Calculations on Rb$_2$Si$_2$O$_5$ [P4$_2$/nmc, No. 137] with DFT (r2SCAN) yield a ΔH$_f$ of -2.7 eV per atom. In the lab, Rb2Si2O5 (phase not stated) shows a formation enthalpy of -564.7 kcal/mol (single crystal, 298 K). With hybrid DFT (HSE06), we obtain for CsLaSeO$_3$I$_2$ [P2$_1$/m, No. 11] a ΔH$_f$ of -1.9 eV per atom.